DFT results

crystal & case & method & remark & result \\
\hline
V_O + H near the SiO$_{2}$/Si(001) interface & 0.3 Å into the Si from interface 1 & DFT-HSE06 & one site in one model; its depth differs with its charge & total spin moment in charge state 0 1 μ_B; H–Si bond length, the shortest bond of the H atom, in charge state 0 1.462 angstrom; IAO charge of the H atom, charge state 0 -0.18 e; max. Hirshfeld spin per atom (Si, q = 0) 0.54 μ_B \\
undercoordinated Ge site (one dangling bond, three bonds to Ge) occupied by N instead of Ge near the interface between a film of GeO$_{2}$ and its Ge(001) substrate & 0.8 Å into the Ge from interface 1 & DFT-HSE06 & one site in one model & total spin moment in charge state 0 0.00 μ_B; N–Ge bond length, the shortest bond of the N atom, in charge state 0 1.907 angstrom; IAO charge of the N atom, charge state 0 -0.87 e \\
near-interface O vacancy complexed with 2 H atoms at HfO$_{2}$/GaN(0001) & 0.8 Å into the amorphous HfO2 from interface 1, the Ga face, (0001), of GaN against HfO2 & DFT-HSE06 & one site in one model; the passivant doesn't stay bonded at the defect & total spin moment in charge state +1 1 μ_B; max. Hirshfeld spin per atom (Hf, q = +1) 0.41 μ_B \\
H_i close to the Si(111)–Si$_{3}$N$_{4}$ boundary & 2.4 Å into the Si from interface 2, bonded to 1 Si at charge +1, bonded to 1 Si at charge -1 & DFT-HSE06 & one site in one model & total spin moment in charge state -1 0.00 μ_B; H–Si bond length, the shortest bond of the H atom, in charge state -1 1.648 angstrom; IAO charge of the H atom, charge state -1 -0.23 e \\
O interstitial near the interface between Al$_{2}$O$_{3}$ and Ga-terminated GaAs(001) & 6.2 Å into the amorphous Al2O3 from interface 1, the upper cation-terminated (001) face of GaAs against Al2O3, bonded to 1 Al + 1 O at charge 0, bonded to 3 Al at charge -2 & DFT-HSE06 & one site in one model & total spin moment in charge state 0 0.00 μ_B; nearest-neighbor distance of the O atom, to O, charge state 0 1.422 angstrom; IAO charge of the O atom, charge state 0 -0.46 e \\
an extra Y atom in hydrogenated amorphous silicon carbide (SiC:H) with 42% H & charge +1, mean over cells & DFT-r2SCAN & the glass is a bond-switching model & net spin moment at the transition state of migration 0.0 μ_B; nearest-neighbor distance of Y at the transition state of migration 1.95 angstrom; strain energy of the amorphous host at the migration saddle point 4.14 eV \\
V_O–2H complex near the interface of a-HfO$_{2}$ on a-SiO$_{2}$ & 5.5 Å into the amorphous SiO2 from interface 1 & DFT-HSE06 & one site in one model & total spin moment in charge state +1 1 μ_B; max. Hirshfeld spin per atom (Si, q = +1) 0.53 μ_B \\
V_O + F near the interface of a-Al$_{2}$O$_{3}$ on a-SiO$_{2}$ & 2.1 Å into the amorphous Al2O3 from interface 1 & DFT-HSE06 & one site in one model & total spin moment in charge state -1 0.00 μ_B; F–Al bond length, the shortest bond of the F atom, in charge state -1 1.773 angstrom; IAO charge of the F atom, charge state -1 -0.50 e \\
one H atom on free-standing monolayer h-BN with a four-atom hole (one N and its three neighbours) & where it lands & HSE06-D3(BJ) on r2SCAN+rVV10 geometries & bonds of the sheet break open & net spin moment 1 μ_B; calculated HOMO–LUMO gap at the Γ point in a periodic sheet of 68 atoms 2.08 eV \\
an O vacancy with added H near the interface of HfO2/SiO2 on Si(001) (model 2) & 0.0 Å into the Si from interface 1, the upper (001) face of Si against SiO2 & DFT-HSE06 & one site in one model & total spin moment in charge state -1 0.00 μ_B; H–Si bond length, the shortest bond of the H atom, in charge state -1 1.532 angstrom; IAO charge of the H atom, charge state -1 -0.18 e \\
Si_Se in free-standing monolayer GaSe & - & DFT-HSE06 & such sites, shapes and spins missed their lab check & total spin moment, charge state +2 0.0 μ_B; nearest-neighbor distance of the Si atom (to Ga) in the +2 charge state 2.33 angstrom; net Bader charge of Si in the +2 charge state -0.27 e; total spin moment, charge state +1 1 μ_B; nearest-neighbor distance of the Si atom (to Se) in the +1 charge state 2.40 angstrom; net Bader charge of Si in the +1 charge state 0.17 e \\
C-for-Si substitution in the near-interface region of the SiO$_{2}$/4H-SiC(1$\bar{1}$00) stack & 5.8 Å into the amorphous SiO2 from interface 1, at a site bonded to 4 O & DFT-HSE06 & one site in one model; its depth differs with its charge & total spin moment in charge state -1 1 μ_B; C–O bond length, the shortest bond of the C atom, in charge state -1 1.346 angstrom; IAO charge of the C atom, charge state -1 0.57 e; max. Hirshfeld spin per atom (C, q = -1) 0.60 μ_B \\
a Si vacancy near the interface of pseudomorphic Si on Si0.75Ge0.25(001) & 7.6 Å into the Si0.75Ge0.25 from interface 1, at a site bonded to 1 Ge + 3 Si & DFT-HSE06 & one site in one model & total spin moment in charge state +1 1 μ_B; smallest Si-Ge spacing across the vacancy for defect charge +1 3.06 angstrom; max. Hirshfeld spin per atom (Si, q = +1) 0.45 μ_B \\
a Ga dangling bond (backed by three N) with added F near the interface of Si3N4 on the polar faces of GaN & 0.6 Å into the GaN from interface 1, the Ga face, (0001), of GaN against Si3N4 & DFT-HSE06 & one site in one model; the passivant also bonds to other atoms & total spin moment in charge state +2 0.00 μ_B; F–Si bond length, the shortest bond of the F atom, in charge state +2 1.702 angstrom; IAO charge of the F atom, charge state +2 -0.47 e \\
an O vacancy near the interface of amorphous La2O3 on amorphous HfO2 & 0.5 Å into the amorphous La2O3 from interface 1, at a site bonded to 1 Hf + 3 La & DFT-HSE06 & one site in one model & total spin moment in charge state +1 1 μ_B; shortest La-La distance across the vacancy in charge state +1 3.43 angstrom; max. Hirshfeld spin per atom (Hf, q = +1) 0.26 μ_B \\
C_3≡C• dangling bond near the interface of SiO$_{2}$ on diamond(111) & 0.9 Å into the diamond from interface 2 & DFT-HSE06 & one site in one model & total spin moment in charge state 0 1 μ_B; nearest-neighbor distance of the C atom, to C, charge state 0 1.493 angstrom; IAO charge of the C atom, charge state 0 0.00 e; max. Hirshfeld spin per atom (C, q = 0) 0.61 μ_B \\
interstitial Ir atom in a-SiOₓ (x = 1.75) & charge 0, mean over cells' lowest sites & DFT-r2SCAN & the glass is a bond-switching model & net magnetic moment (spin) 1 μ_B \\
O vacancy with added H near the interface of amorphous HfO$_{2}$ on monolayer WS$_{2}$ & 1.1 Å into the amorphous HfO2 from interface 1 & HSE06+D3(BJ) & one site in one model & total spin moment in charge state +1 0.00 μ_B; H–Hf bond length, the shortest bond of the H atom, in charge state +1 2.000 angstrom; IAO charge of the H atom, charge state +1 -0.33 e \\
Ga vacancy near the interface of Si$_{3}$N$_{4}$ on the polar faces of Al$_{0.25}$Ga$_{0.75}$N & 5.8 Å into the Al0.25Ga0.75N from interface 1, the metal face, (0001), of Al0.25Ga0.75N against Si3N4, at a site bonded to 4 N & DFT-HSE06 & one site in one model & total spin moment in charge state -3 0.00 μ_B; shortest N-N distance across the vacancy in charge state -3 3.46 angstrom \\
gallium on the aluminum site near the Al$_{2}$O$_{3}$/GaN(0001) interface & 3.1 Å into the amorphous Al2O3 from interface 2, the N face, (000-1), of GaN against Al2O3, at a site bonded to 4 O & DFT-HSE06 & one site in one model & total spin moment in charge state 0 0.00 μ_B; Ga–O bond length, the shortest bond of the Ga atom, in charge state 0 1.764 angstrom; IAO charge of the Ga atom, charge state 0 1.17 e \\
interstitial H near the interface of Si2N2O on Si(001) & 5.6 Å into the Si from interface 1, bonded to 2 Si at charge +1, bonded to 1 Si at charge -1 & DFT-HSE06 & one site in one model & total spin moment in charge state 0 1 μ_B; H–Si bond length, the shortest bond of the H atom, in charge state 0 1.614 angstrom; IAO charge of the H atom, charge state 0 -0.11 e; max. Hirshfeld spin per atom (Si, q = 0) 0.21 μ_B \\
an O vacancy with added 2 H near the interface of SiO2 on the polar faces of GaN & 1.4 Å into the amorphous SiO2 from interface 2, the N face, (000-1), of GaN against SiO2 & DFT-HSE06 & one site in one model; the passivant doesn't stay bonded at the defect; the defect moves or rebonds away from this site & total spin moment in charge state +3 1 μ_B; max. Hirshfeld spin per atom (Ga, q = +3) 0.57 μ_B \\
an O vacancy near the interface of orthorhombic HfO2(100) on amorphous Al2O3 & 4.6 Å into the orthorhombic HfO2 from interface 2, at a site bonded to 3 Hf & DFT-HSE06 & one site in one model & total spin moment in charge state -1 1 μ_B; shortest Hf-Hf distance across the vacancy in charge state -1 3.38 angstrom; max. Hirshfeld spin per atom (Hf, q = -1) 0.19 μ_B \\
regular O atom (as a self-trapping site) near the interface of amorphous Al2O3 on amorphous InGaZn4O7 & 2.5 Å into the amorphous InGaZn4O7 from interface 2, at a site bonded to 3 In & DFT-HSE06 & one site in one model & total spin moment in charge state 0 0.00 μ_B \\